crystal  space group  theory  result
SrMg$_{2}$CrH$_{8}$  P$\bar{3}$m1, no. 164  DFT-r2SCAN  4d-projected local density of states at the Fermi level per eV per strontium atom 0.075; 3d-projected local density of states at the Fermi level per eV per chromium atom 1.27; 1s-projected local density of states at the Fermi level per eV per hydrogen atom 0.013
TaCrFe₄  P-3m1, trigonal  DFT-r2SCAN  DOS(E$_{F}$) (with SOC) 0.82 per eV per atom; SOC-corrected cohesive energy 4.82 eV per atom